Calculated properties

YInB<sub>2</sub>N<sub>4</sub> (space group Cm, #8), at 10 GPa by MACE-MPA-0 (machine-learned potential) => lowest optical-branch frequency at the BZ center (negative for an imaginary mode) 96.48 cm-1
4H-Ge by Tersoff (force field) => lowest optical-branch frequency at the BZ center (negative for an imaginary mode) 75.35 cm-1
ZnSiO<sub>3</sub> (space group C2/m, #12) by r2SCAN => lowest optical-branch frequency at the BZ center (negative for an imaginary mode) 110.0 cm-1
W<sub>3</sub>MoO<sub>8</sub> (space group P-6m2, #187) by rVV10 => lowest optical-branch frequency at the BZ center (negative for an imaginary mode) 16.30 cm-1
MgZn<sub>3</sub>O<sub>4</sub> (space group P3m1, #156), -1% uniaxial strain along [0001] by PBE => lowest optical-branch frequency at the BZ center (negative for an imaginary mode) 71.96 cm-1
Sr<sub>2</sub>SnZrO<sub>6</sub> (space group I4/m, #87), on the lattice of Sr2SnTiO6 by PBEsol => lowest optical-branch frequency at the BZ center (negative for an imaginary mode) -85.25 cm-1, one-third of the trace of the high-frequency dielectric tensor 4.306, zero-frequency electronic refractive index (directional average) 2.075, extraordinary minus ordinary refractive index 0.041
Al<sub>3</sub>PAsSb (space group P3m1, #156), -2% uniaxial strain along [11-20] by PBE => lowest optical-branch frequency at the BZ center (negative for an imaginary mode) 53.22 cm-1
ThGa<sub>2</sub> (space group P6/mmm, #191), -0.75% biaxial strain in the (0001) plane by PBEsol => lowest optical-branch frequency at the BZ center (negative for an imaginary mode) 36.73 cm-1
W<sub>2</sub>Cu<sub>3</sub>Co<sub>3</sub> (space group Amm2, #38) by PET-OMat-S (machine-learned potential) => lowest optical-branch frequency at the BZ center (negative for an imaginary mode) 71.18 cm-1
LaSi<sub>2</sub>TaO<sub>8</sub> (space group I-4m2, #119), at 5 GPa by PBEsol => lowest optical-branch frequency at the BZ center (negative for an imaginary mode) 49.74 cm-1
ZrSiC<sub>2</sub> (space group R3m, #160), +2.25% uniaxial strain along [0001] by PBEsol => lowest optical-branch frequency at the BZ center (negative for an imaginary mode) 128.5 cm-1
zinc-blende InP (space group F-43m), +1.6% uniaxial strain along [001] by PBE+D3(BJ) => lowest optical-branch frequency at the BZ center (negative for an imaginary mode) 293.0 cm-1
Hg2SeTe (space group R3m) by PBEsol => lowest optical-branch frequency at the BZ center (negative for an imaginary mode) 19.03 cm-1
GdHgAl (space group P6<sub>3</sub>/mmc, #194) by MACE-MPA-0 (machine-learned potential) => lowest optical-branch frequency at the BZ center (negative for an imaginary mode) -66.83 cm-1
GeSiO2S2 (space group C2) by PBEsol => lowest optical-branch frequency at the BZ center (negative for an imaginary mode) 69.90 cm-1
GeSi<sub>3</sub> (space group P3m1, #156), +3% biaxial strain in the (0001) plane, other dimensions held by GFN1-xTB (tight binding) => lowest optical-branch frequency at the BZ center (negative for an imaginary mode) 81.11 cm-1
Ni3Ga (space group Pm-3m) by PBE => lowest optical-branch frequency at the BZ center (negative for an imaginary mode) 170.4 cm-1
SiGe (space group P2<sub>1</sub>/m, #11), -2.4% biaxial strain in the (001) plane by CHGNet 0.3.0 (machine-learned potential) => lowest optical-branch frequency at the BZ center (negative for an imaginary mode) 32.31 cm-1
GeWO5 (space group Amm2) by MACE-MPA-0 (machine-learned potential) => lowest optical-branch frequency at the BZ center (negative for an imaginary mode) 80.88 cm-1
SnSi<sub>7</sub>C<sub>8</sub> (space group P3m1, #156), -3% uniaxial strain along [0001] by r²SCAN+D3(BJ) => lowest optical-branch frequency at the BZ center (negative for an imaginary mode) 80.68 cm-1, one-third of the trace of the high-frequency dielectric tensor 6.837, zero-frequency electronic refractive index (directional average) 2.615, extraordinary minus ordinary refractive index 0.036
Sb<sub>6</sub>Al<sub>2</sub>N<sub>7</sub>P (space group Cm, #8) by PET-OMat-S (machine-learned potential) => lowest optical-branch frequency at the BZ center (negative for an imaginary mode) 25.65 cm-1
Ti3Ta2 (space group P3m1) by EAM (force field) => lowest optical-branch frequency at the BZ center (negative for an imaginary mode) 10.62 cm-1
GeSi<sub>7</sub> (space group Pmm2, #25), +4.5% shear strain between [100] and [010] by PET-OMAD-S (machine-learned potential) => lowest optical-branch frequency at the BZ center (negative for an imaginary mode) 99.02 cm-1
HfO<sub>2</sub> (space group P4<sub>2</sub>/nmc, #137) by PBE (remark: doubtful) => lowest optical-branch frequency at the BZ center (negative for an imaginary mode) 41.60 cm-1, extraordinary minus ordinary refractive index -0.119